[SevenNet-l3i5 (machine-learned potential)] ordered PbS₀.₂Se₀.₈ (100) surface (Immm, No. 71), 4.4 Å film: surface energy per unit area = 0.16 J/m^2
[GGA-PBE] B₂NP (P3m1, No. 156): a = 2.898 Å, lattice constant c = 4.873 Å
[GGA-PBEsol] Al₂NP (R-3m, No. 166), V_Al⁰, 28-atom cell: density of states within about 0.4 eV of the Fermi energy = 0.154 states/eV per atom
[r²SCAN] nickel disilicide (Fm-3m, No. 225): formation energy from the elements = -0.35 eV per atom [experimental value: formation enthalpy = -94.5 kJ/mol (298 K)]
[PET-OMat-S (machine-learned potential)] SnBiSbTe₄ (R3m, No. 160), Pb_Bi, 1 in 4 (remark: doubtful: it includes the strain energy of another functional's geometry): substitution energy E_sub = -0.22 eV
[r²SCAN] tetragonal lanthanum vanadate (110) surface, 7.9 Å film: electron affinity (EA) = 4.12 eV
[GGA-PBEsol] Mg3Cd2O5 (Immm), (010) surface, 6.7 Å film: ionization energy = 5.13 eV
[r²SCAN] Fe2As (P-62m): density of states within about 0.4 eV of the Fermi energy = 0.867 states/eV per atom, spin polarization ratio near the Fermi energy = -50.32 %, maximum local spin moment = 2.805 μB [experimental value: Fe2As (Cu2Sb type, P4/nmm): ordered moment = 1.28 μB (for Fe, site M(I))]
[PET-OMat-S+D3(BJ) (machine-learned potential)] ScSbSe₂Te (R3m, No. 160), atomically thin sheet, 1 layer: formation energy from the elements = -0.77 eV per atom
[GGA-PBEsol] SnGe₂SeTe₂ (P3m1, No. 156): softest optical mode frequency at q = 0 (negative if unstable) = 62.09 cm⁻¹
[r²SCAN] chalcopyrite cadmium silicon arsenide, In_Cd, 1 in 8: substitution energy E_sub = 0.83 eV
[LDA] YOCl (P4/nmm), (101) surface, 9.9 Å film: mean NN distance = 2.367 Å, film thickness t from the outermost nuclear positions = 11.29 Å, minimum interatomic distance = 2.102 Å